Computed values

## FePSe (010) (P2_1/c, No. 14), PSe-terminated, with Fe beneath
r²SCAN results
surface energy per unit area: 1.21 J/m²

## Al7C3N3 (P63mc), (10-10) surface, ending in Al4CN2 over Al6C4N2
r²SCAN results
surface energy per unit area: 1.56 J/m²

## Ca4TiN4 (P-1), (001) surface, ending in Ca over CaN
r²SCAN results
surface energy per unit area: 1.47 J/m²

## GeSiTe3 (P-31m), (10-11) surface, ending in Te over Ge
r²SCAN+rVV10 results
surface energy per unit area: 0.33 J/m²

## CuTaS3 (001) (Pnma, No. 62), terminated by 2 S, with Ta beneath
r²SCAN results
surface energy per unit area: 0.18 J/m²

## CmPt2 (111) (Fd-3m, No. 227), terminated by half a layer of Pt, with Cm beneath
r²SCAN results
surface energy per unit area: 1.64 J/m²

## Ag2HgSiO4 (010) (Fmm2, No. 42), terminated by half a layer of Ag, with O beneath
r²SCAN results
surface energy per unit area: 0.44 J/m²

## MgAlSi (001) (Pnma, No. 62), Mg-terminated, with Si beneath
r²SCAN results
surface energy per unit area: 0.72 J/m²

## Heusler Cu2HfAl (110) (Fm-3m, No. 225), Cu2HfAl-terminated, with Cu2HfAl beneath
r²SCAN results
surface energy per unit area: 1.94 J/m²

## Mg5Pt4Au (101) (P4/mmm, No. 123), MgPt-terminated, with MgPt and MgAu beneath
r²SCAN results
surface energy per unit area: 1.68 J/m²

## CaAgSb (101) (Pnma, No. 62), Sb-terminated, with Ca beneath
r²SCAN results
surface energy per unit area: 0.74 J/m²

## Tl3AsO4 (11-20) (P6_3, No. 173), Tl-terminated, with TlO beneath
r²SCAN results
surface energy per unit area: 0.18 J/m²

## Fe10Si (C2/m), (51-1) surface, ending in Fe10Si over Fe10Si
r²SCAN results
surface energy per unit area: 2.46 J/m²

## Ti3RuO8 (101) (Immm, No. 71), terminated by half a layer of O, with half a layer of RuO2, half a layer of O and Ti beneath
r²SCAN results
surface energy per unit area: 1.36 J/m²

## beta-LiAl (Fd-3m), (110) surface, ending in LiAl over LiAl
r²SCAN results
surface energy per unit area: 0.81 J/m²

## Hf3TaC4 (R-3m), (01-12) surface, ending in half a plane of Hf over 2 C
r²SCAN results
surface energy per unit area: 3.19 J/m²